Calculated properties

1. the gas-phase dissociation Pt(C2Me2)(CO)2⁺ → Pt(C2Me2)(CO) + CO⁺, C2Me2: 2-butyne: ωB97M-V//ωB97X-D3(BJ) (remark: not checked against measurements) dissociation energy at 0 K 7.52 eV
2. gas-phase dissociation TiCl3(hmds)⁻ → TiCl2(hmds)⁻ + Cl, hmds: bis(trimethylsilyl)amido: ωB97M-V//ωB97X-D3(BJ) (remark: not checked against measurements; far from the other functionals) dissociation energy at 0 K 4.80 eV